V2NbMo3S12, freestanding sheet by LDA (remark: doubtful: it includes the strain energy of another functional's geometry) => mixing energy relative to isostructural MoVS4 and MoNbS4 sheets 2.368 meV per atom